Computed values

| formula | symmetry | theory | formation energy [eV/atom] |
|---|---|---|---|
| YMgPd2 | Fm-3m | PBEsol | -0.78 |
| LiP₄Ti₃ | C2/m, monoclinic | r²SCAN | -1.06 |